DFT results

gas-phase dissociative electron attachment e⁻ + YCp3 → YCp2⁻ + Cp
functional: PBE0-D3(BJ)//ωB97X-D3(BJ)
remark: not checked against measurements
thermochemical threshold energy at 0 K: 3.56 eV

dissociative electron ionisation of an isolated TiCl₃I molecule into TiCl₃⁺, atomic iodine and 2 outgoing electrons
functional: PBE0-D3(BJ)//ωB97X-D3(BJ)
remark: not checked against measurements
thermochemical threshold energy at 0 K: 11.35 eV

appearance of S⁺ from gaseous SnS₂ under electron impact (co-products: SnS + 2 e⁻)
functional: CCSD(T)//ωB97X-D3(BJ)
remark: not checked against measurements
thermochemical threshold energy at 0 K: 12.53 eV

the gas-phase ion-pair formation e⁻ + MnO2 → MnO⁺ + O⁻ + e⁻
functional: r²SCAN-D4//ωB97X-D3(BJ)
remark: not checked against measurements
thermochemical threshold energy at 0 K: 12.15 eV

the gas-phase dissociative electron attachment e⁻ + ZrF(OH)2 → Zr(OH)2 + F⁻
functional: ωB97M-V//ωB97X-D3(BJ)
remark: not checked against measurements; a ground state's spin is unsure
thermochemical threshold energy at 0 K: 3.67 eV

dissociative electron capture by gaseous TaHCl₃ to give TaHCl₂ + Cl⁻
functional: ωB97M-V//ωB97X-D3(BJ)
remark: not checked against measurements
thermochemical threshold energy at 0 K: 1.01 eV

gas-phase dissociative electron attachment e⁻ + Hf(EtCp)(NMe2)2 → Hf(NMe2)2 + EtCp⁻
functional: B2GP-PLYP-D3(BJ)//ωB97X-D3(BJ)
remark: not checked against measurements
thermochemical threshold energy at 0 K: 2.60 eV

appearance of H⁺ from gaseous InH₃(C₂H₄) under electron impact (co-products: InH₂(C₂H₄) + 2 e⁻)
functional: B2GP-PLYP-D3(BJ)//ωB97X-D3(BJ)
remark: not checked against measurements
thermochemical threshold energy at 0 K: 16.50 eV

dissociative electron capture by gaseous SbHF₂ to give SbHF + F⁻
functional: B2GP-PLYP-D3(BJ)//ωB97X-D3(BJ)
remark: not checked against measurements
thermochemical threshold energy at 0 K: 1.26 eV

appearance of Cl⁺ from gaseous SiCl₃(NiPr₂) under electron impact (co-products: SiCl₂(NiPr₂) + 2 e⁻)
functional: B2GP-PLYP-D3(BJ)//ωB97X-D3(BJ)
remark: not checked against measurements
thermochemical threshold energy at 0 K: 17.58 eV

the gas-phase dissociative ionization e⁻ + Ni(PF3)4 → Ni(PF3)3 + PF3⁺ + 2 e⁻
functional: B2GP-PLYP-D3(BJ)//ωB97X-D3(BJ)
remark: not checked against measurements
thermochemical threshold energy at 0 K: 13.26 eV

the gas-phase ion-pair formation e⁻ + VO2Cl → VOCl⁺ + O⁻ + e⁻
functional: r²SCAN-D4//ωB97X-D3(BJ)
remark: not checked against measurements; an electronic state is unsure
thermochemical threshold energy at 0 K: 12.94 eV

gas-phase dissociative electron attachment e⁻ + Ge(OH)(dmamp) → Ge(dmamp)⁻ (rearranged) + OH, dmamp: 1-dimethylamino-2-methyl-2-propoxo
functional: r²SCAN-D4//ωB97X-D3(BJ)
remark: not checked against measurements
thermochemical threshold energy at 0 K: 4.06 eV

dissociative electron ionisation of an isolated PbOF molecule into PbO⁺, atomic fluorine and 2 outgoing electrons
functional: ωB97M-V//ωB97X-D3(BJ)
remark: not checked against measurements
thermochemical threshold energy at 0 K: 11.92 eV

gas-phase dissociative ionization e⁻ + MoCpH(CO)2 → MoH(CO)2 + Cp⁺ + 2 e⁻
functional: ωB97M-V//ωB97X-D3(BJ)
remark: not checked against measurements; a ground state's spin is unsure
thermochemical threshold energy at 0 K: 12.67 eV

the gas-phase ion-pair formation e⁻ + Fe(C2H4)(CO)3 → Fe(C2H4)(CO)2⁻ + CO⁺ + e⁻
functional: ωB97M-V//ωB97X-D3(BJ)
remark: not checked against measurements; a ground state's spin is unsure; spin-contaminated
thermochemical threshold energy at 0 K: 13.89 eV

appearance of H⁺ from gaseous GeH₂(PH₃) under electron impact (co-products: GeH(PH₃) + 2 e⁻)
functional: PBE0-D3(BJ)//ωB97X-D3(BJ)
remark: not checked against measurements
thermochemical threshold energy at 0 K: 16.44 eV

gas-phase dissociative ionization e⁻ + SnCl4(SMe2) → SnCl3(SMe2)⁺ + Cl + 2 e⁻
functional: PBE0-D3(BJ)//ωB97X-D3(BJ)
remark: not checked against measurements
thermochemical threshold energy at 0 K: 10.05 eV

the gas-phase dissociative electron attachment e⁻ + RhCp(C2Me2)(CO) → Rh(C2Me2)(CO)⁻ + Cp, C2Me2: 2-butyne
functional: ωB97M-V//ωB97X-D3(BJ)
remark: not checked against measurements
thermochemical threshold energy at 0 K: 1.94 eV

CF₃CHF⁻ + CHF₂⁺ ion-pair channel of gas-phase CF₃CHFCHF₂ under electron impact, parent molecule: 1,1,1,2,3,3-hexafluoropropane
functional: r²SCAN-D4//ωB97X-D3(BJ)
remark: not checked against measurements
thermochemical threshold energy at 0 K: 11.06 eV

gas-phase dissociative electron attachment e⁻ + Hf(OiPr)3 → Hf(OiPr)2⁻ + OiPr
functional: ωB97M-V//ωB97X-D3(BJ)
remark: not checked against measurements
thermochemical threshold energy at 0 K: 4.71 eV

gas-phase ion-pair formation e⁻ + MoO2Cl(OiPr) → MoOCl(OiPr)⁺ + O⁻ + e⁻
functional: ωB97M-V//ωB97X-D3(BJ)
remark: not checked against measurements
thermochemical threshold energy at 0 K: 12.67 eV

the gas-phase dissociative electron attachment e⁻ + SnMe3(OSiMe3) → SnMe3 + OSiMe3⁻
functional: ωB97M-V//ωB97X-D3(BJ)
remark: not checked against measurements
thermochemical threshold energy at 0 K: 1.45 eV

gas-phase dissociative electron attachment e⁻ + Sn(OMe) → Sn⁻ + OCH3
functional: r²SCAN-D4//ωB97X-D3(BJ)
remark: not checked against measurements
thermochemical threshold energy at 0 K: 1.69 eV